Calculated properties

PBEsol + Kubo-Greenwood predicts that antisite mixing between the sublattices of nickel silicide (NiSi2) (Fm-3m, cubic) (chemical long-range order 0.89 on a scale from 0 for random to 1 for ordered, stationary atoms, mean over directions) (remark: not checked against measurements) has a residual electrical resistivity of 60.7 μΩ cm.

r²SCAN + Kubo-Greenwood on PBEsol geometries predicts that random vacancies on the Si sublattice of palladium silicide (Pd2Si) (P-62m, hexagonal) (10% of Si sites, equivalent to 3.2 per 100 total lattice sites, no thermal vibrations, isotropic average) (remark: not checked against measurements; part may come from the host's own distortion; many defects may have changed form on relaxing) has a residual electrical resistivity of 65.6 μΩ cm and a residual resistivity per unit defect concentration of 21 μΩ cm per % of sites.

LDA + Kubo-Greenwood on PBEsol geometries gives randomly distributed C_Si substitutional defects in nickel silicide (NiSi) (Pnma, orthorhombic) (12% of Si sites, equivalent to 6.2 per 100 total lattice sites, no thermal vibrations, isotropic average) (remark: not checked against measurements; over 15% unsure, as the sampled cells differ) a residual electrical resistivity of 55.9 μΩ cm and a residual resistivity per unit defect concentration of 8.9 μΩ cm per % of sites.

LDA + Kubo-Greenwood on PBEsol geometries predicts that randomly located nitrogen interstitial defects (N_i) in intermetallic RuAl (Pm-3m, cubic) (2.8 defects per 100 lattice sites, static lattice, directionally averaged) (remark: not checked against measurements) has a residual electrical resistivity of 11.1 μΩ cm and a residual resistivity per unit defect concentration of 3.9 μΩ cm per % of sites.

r²SCAN + Kubo-Greenwood on PBEsol geometries predicts that randomly placed Al vacancies in Ru2Al3 (I4/mmm) (3.0 per 100 lattice sites, or 5% of the Al sites, atoms at rest, averaged over directions) (remark: not checked against measurements; over 15% unsure, as the sampled cells differ) has a residual electrical resistivity of 55.5 μΩ cm and a residual resistivity per unit defect concentration of 18 μΩ cm per % of sites.

LDA + Kubo-Greenwood on PBEsol geometries gives Al3Lu in the amorphous state (liquid-quenched, without atomic vibrations) (remark: the same calculation in r2SCAN missed its lab check on glasses; a learned potential made the glass) a residual electrical resistivity of 106 μΩ cm.

r²SCAN + Kubo-Greenwood on PBEsol geometries gives randomly located hydrogen interstitial defects (H_i) in Al (Fm-3m, cubic) (5.8 defects per 100 lattice sites, static lattice, directionally averaged) (remark: not checked against measurements) a residual electrical resistivity of 4.8 μΩ cm and a residual resistivity per unit defect concentration of 0.83 μΩ cm per % of sites.

PBEsol + Kubo-Greenwood gives randomly located oxygen interstitial defects (O_i) in intermetallic Al3Ti (I4/mmm, tetragonal) (D0₂₂ structure, 6.2 defects per 100 lattice sites, static lattice, directionally averaged) (remark: not checked against measurements) a residual electrical resistivity of 99.0 μΩ cm and a residual resistivity per unit defect concentration of 16 μΩ cm per % of sites.